Calculated properties

formula; symmetry; system; functional; remark; binding energy (most stable structure identified, positive for attraction and negative for repulsion) [eV]
cubic copper; No. 225; complex of an interstitial B atom and a substitutional P_Cu defect, 108-atom host supercell; RPBE on rescaled r²SCAN geometries; "not checked against measurements; the lone B has another site of nearly the same energy"; 0.480